Simulation summary

Q: What does r2SCAN meta-GGA give for Ta$_{3}$SnC [Cmcm, No. 63]?
A: The density of states N(E) averaged over approximately E$_{F}$ ± 0.2 eV is 0.530 states/eV per atom, the VRH shear modulus G is 63.39 GPa, the Young's modulus (Voigt–Reuss–Hill average) is 171.2 GPa, the ν (Hill average) is 0.350, the polycrystalline longitudinal sound velocity is 4.441 km/s and the polycrystalline transverse sound velocity is 2.134 km/s.

Q: What does v2-sregTM give for Fe$_{5}$Sn [P-3m1, No. 164] (biaxially strained by -1.5% in the (0001) plane)?
A: The density of states N(E) averaged over approximately E$_{F}$ ± 0.2 eV is 0.666 states/eV per atom, the spin polarisation in the vicinity of the Fermi level is -27.75 % and the largest single-site spin moment (m$_{max}$) is 2.442 μ_B.

Q: What does WC give for Ru$_{3}$Si [Fm-3m, No. 225]?
A: The density of states N(E) averaged over approximately E$_{F}$ ± 0.2 eV is 1.339 states/eV per atom, the average electron speed at the Fermi level is 2.449 10⁵ m/s, the spin polarisation in the vicinity of the Fermi level is 7.21 % and the largest single-site spin moment (m$_{max}$) is 0.922 μ_B.

Q: What does HSE06 hybrid DFT give for ZrCoNi [Cmcm, No. 63]?
A: The density of states N(E) averaged over approximately E$_{F}$ ± 0.2 eV is 0.503 states/eV per atom, the VRH shear modulus G is 57.47 GPa, the Young's modulus (Voigt–Reuss–Hill average) is 156.0 GPa, the ν (Hill average) is 0.357, the polycrystalline longitudinal sound velocity is 5.565 km/s and the polycrystalline transverse sound velocity is 2.622 km/s.

Q: What does PBEsol+SOC give for cubic triuranium silicide?
A: The density of states N(E) averaged over approximately E$_{F}$ ± 0.2 eV is 2.094 states/eV per atom and the average electron speed at the Fermi level is 1.545 10⁵ m/s.

Task: estimate the HSE06 hybrid DFT result for Hf$_{3}$Zr$_{3}$RuSb$_{2}$ [P-62m, No. 189].
Answer: density of states N(E) averaged over approximately E$_{F}$ ± 0.2 eV 0.560 states/eV per atom

Q: What does BLYP give for HfV$_{3}$In$_{2}$C$_{2}$ [P3m1, No. 156]?
A: The density of states N(E) averaged over approximately E$_{F}$ ± 0.2 eV is 0.698 states/eV per atom.

Task: estimate the vdW-DF-cx result for Sn$_{3}$S [Pmm2, No. 25] (biaxially strained by +3% in the (001) plane) (remark: doubtful: the k-mesh, or the interpolation on it, may be too coarse).
Answer: density of states N(E) averaged over approximately E$_{F}$ ± 0.2 eV 0.432 states/eV per atom and average electron speed at the Fermi level 7.299 10⁵ m/s

Q: What does WC give for Cu2Ge [P4/nmm]?
A: The density of states N(E) averaged over approximately E$_{F}$ ± 0.2 eV is 0.337 states/eV per atom.

Q: What does rev-vdW-DF2 give for In$_{2}$S$_{2}$Te [R3m, No. 160] (uniaxial strain ∥ [0001]: -2.25%, transverse dimensions constant)?
A: The density of states N(E) averaged over approximately E$_{F}$ ± 0.2 eV is 0.279 states/eV per atom, the E(ε) − E(0) is 1.847 meV per atom and the uniaxial stress (tension positive) is -0.997 GPa.

Task: estimate the DFT (PBEsol) result for MoRh3Al2 [P4/mmm] (-1.5% uniaxial strain along [001]) (remark: doubtful: the average over energy may be far from the value at the Fermi level itself, and can even change the other way).
Answer: density of states N(E) averaged over approximately E$_{F}$ ± 0.2 eV 0.343 states/eV per atom

Q: What does DFT-LDA give for LaCuO3 [Pm-3m]?
A: The density of states N(E) averaged over approximately E$_{F}$ ± 0.2 eV is 0.216 states/eV per atom.

Q: What does SG4 give for Ti$_{2}$IrPtCu$_{2}$Al$_{2}$ [P-4m2, No. 115]?
A: The density of states N(E) averaged over approximately E$_{F}$ ± 0.2 eV is 0.632 states/eV per atom.

Task: estimate the HSE12s result for Ba$_{2}$TaO$_{4}$ [I4/mmm, No. 139] (+1.6% strain applied along the [001] axis).
Answer: density of states N(E) averaged over approximately E$_{F}$ ± 0.2 eV 0.255 states/eV per atom, E(ε) − E(0) 2.139 meV per atom and uniaxial stress (tension positive) 2.721 GPa

Task: estimate the r2SCAN meta-GGA result for Au$_{3}$BiO$_{6}$ [Cmmm, No. 65].
Answer: density of states N(E) averaged over approximately E$_{F}$ ± 0.2 eV 0.482 states/eV per atom

Q: What does r2SCAN meta-GGA give for Zr$_{2}$AuAl$_{3}$ [R-3m, No. 166]?
A: The density of states N(E) averaged over approximately E$_{F}$ ± 0.2 eV is 0.661 states/eV per atom.

Q: What does HSE06 hybrid DFT give for Zn$_{2}$Si [Fm-3m, No. 225]?
A: The density of states N(E) averaged over approximately E$_{F}$ ± 0.2 eV is 0.152 states/eV per atom and the average electron speed at the Fermi level is 11.25 10⁵ m/s.

Q: What does DFT-LDA give for Pb$_{2}$WTiO$_{6}$ [C2/m, No. 12]?
A: The density of states N(E) averaged over approximately E$_{F}$ ± 0.2 eV is 0.360 states/eV per atom.

Q: What does HSE03 give for Ba$_{6}$MgAg [I4/mmm, No. 139]?
A: The density of states N(E) averaged over approximately E$_{F}$ ± 0.2 eV is 1.239 states/eV per atom, the VRH shear modulus G is 7.71 GPa, the Young's modulus (Voigt–Reuss–Hill average) is 18.76 GPa, the elastic tensor component C$_{11}$ is 19.51 GPa, the elastic tensor component C$_{12}$ is 7.74 GPa and the elastic tensor component C$_{13}$ is 6.80 GPa.

Q: What does OFR2 give for TaHf$_{7}$ [I4/mmm, No. 139] (at the lattice parameters of TaNb$_{7}$)?
A: The density of states N(E) averaged over approximately E$_{F}$ ± 0.2 eV is 1.300 states/eV per atom.

Task: estimate the DFT (PBEsol) result for Au7Al [P-1].
Answer: density of states N(E) averaged over approximately E$_{F}$ ± 0.2 eV 0.273 states/eV per atom

Task: estimate the DFT (PBEsol) result for VNbMoMn [P4$_{2}$/mmc, No. 131].
Answer: density of states N(E) averaged over approximately E$_{F}$ ± 0.2 eV 0.673 states/eV per atom

Task: estimate the DFT (PBEsol) result for ZrRuMnAl [F-43m] (+1.6% uniaxial strain along [001], other dimensions held).
Answer: density of states N(E) averaged over approximately E$_{F}$ ± 0.2 eV 1.114 states/eV per atom, average electron speed at the Fermi level 1.641 10⁵ m/s, spin polarisation in the vicinity of the Fermi level -90.39 %, largest single-site spin moment (m$_{max}$) 2.009 μ_B, E$_{MCA}$ (positive: easy axis, negative: easy plane) 0.029 meV per atom and magnetocrystalline anisotropy energy density (positive for an easy axis) 0.311 MJ/m³

Task: estimate the DFT (PBEsol) result for Fe$_{2}$Mn [Cmcm, No. 63].
Answer: density of states N(E) averaged over approximately E$_{F}$ ± 0.2 eV 1.627 states/eV per atom, VRH shear modulus G 171.6 GPa, Young's modulus (Voigt–Reuss–Hill average) 436.4 GPa, ν (Hill average) 0.271, polycrystalline longitudinal sound velocity 7.707 km/s and polycrystalline transverse sound velocity 4.318 km/s

Task: estimate the SCAN result for HgGaSe2 [I4/mcm] (at 2 GPa).
Answer: density of states N(E) averaged over approximately E$_{F}$ ± 0.2 eV 0.431 states/eV per atom

Task: estimate the PBEsol+SOC result for TiCoAl [P-62m, No. 189].
Answer: density of states N(E) averaged over approximately E$_{F}$ ± 0.2 eV 0.546 states/eV per atom, largest single-site spin moment (m$_{max}$) 0.260 μ_B and maximum absolute m$_{orb}$ over all atomic sites 0.004 μ_B

Q: What does DFT (PBEsol) give for LaCoIn$_{6}$ [P4/mmm, No. 123]?
A: The density of states N(E) averaged over approximately E$_{F}$ ± 0.2 eV is 0.441 states/eV per atom, the VRH shear modulus G is 32.04 GPa, the Young's modulus (Voigt–Reuss–Hill average) is 83.18 GPa, the elastic tensor component C$_{11}$ is 106.9 GPa, the elastic tensor component C$_{12}$ is 51.94 GPa and the elastic tensor component C$_{13}$ is 50.27 GPa.

Q: What does DFT (PBEsol) give for FePtAgCu [I-4m2, No. 119]?
A: The density of states N(E) averaged over approximately E$_{F}$ ± 0.2 eV is 0.818 states/eV per atom, the average electron speed at the Fermi level is 2.629 10⁵ m/s, the spin polarisation in the vicinity of the Fermi level is -69.21 %, the largest single-site spin moment (m$_{max}$) is 3.017 μ_B, the magnetocrystalline anisotropy energy density (positive for an easy axis) is -0.763 MJ/m³ and the m$_{L}$ (most magnetic element) is 0.067 μ_B.

Task: estimate the DFT (PBEsol) result for Fe$_{6}$CoPt$_{2}$Ni [P4mm, No. 99].
Answer: density of states N(E) averaged over approximately E$_{F}$ ± 0.2 eV 0.844 states/eV per atom, spin polarisation in the vicinity of the Fermi level -46.33 % and largest single-site spin moment (m$_{max}$) 2.900 μ_B

Q: What does r²SCAN+rVV10 give for V$_{7}$Cu [I4/mmm, No. 139]?
A: The density of states N(E) averaged over approximately E$_{F}$ ± 0.2 eV is 1.123 states/eV per atom.

Q: What does r2SCAN meta-GGA give for MgAg$_{5}$Al$_{4}$ [P4/mmm, No. 123] (at the lattice parameters of MgPd$_{5}$Al$_{4}$)?
A: The density of states N(E) averaged over approximately E$_{F}$ ± 0.2 eV is 0.209 states/eV per atom.

Task: estimate the DFT (PBEsol) result for Hf$_{3}$Zr$_{3}$PdSb$_{2}$ [P-62m, No. 189].
Answer: density of states N(E) averaged over approximately E$_{F}$ ± 0.2 eV 0.626 states/eV per atom